Calculated properties

Calculations on the (11-20) surface of Ni2Sn [P63/mmc] (8.5 Å film) with r²SCAN yield an E_surf of 1.29 J/m^2.

Calculations on the (110) surface of Co2Pt2Cu [Imm2] (4.3 Å film) with GGA-PBEsol yield an electronic DOS in a window of about ±0.2 eV centered on the Fermi energy of 1.019 states/eV per atom, a spin polarization around the Fermi energy of -62.96 % and a maximum local spin moment of 1.944 Bohr magnetons.

With optPBE-vdW, we obtain for the (11-20) surface plane of rhombohedral potassium hexafluorobromate(V) (KBrF6) [#166] (11.5 Å film) an ionisation energy of 8.45 eV.

With PBEsol+SOC, we obtain for tetragonal Cs2NiCl5 [#107] a maximum local spin moment of 0.651 Bohr magnetons and a maximum absolute local orbital moment of 0.018 Bohr magnetons.